Simulation summary

monoclinic AlI4Li in #11 was studied in PBE+D3(BJ), where its crystallographic density D_x equals 4.079 g/cm^3 and its ⟨d_NN⟩ equals 2.574 Å.
Mo3NbN4 in Cmmm was studied in PBEsol, where its crystallographic density D_x equals 9.069 g/cm^3, its ⟨d_NN⟩ equals 2.129 Å, its a-axis length equals 5.623 Å, its unit cell dimension b equals 8.525 Å, its lattice constant c equals 3.337 Å and its average Mo-site bond length (6 nearest neighbors) equals 2.160 Å.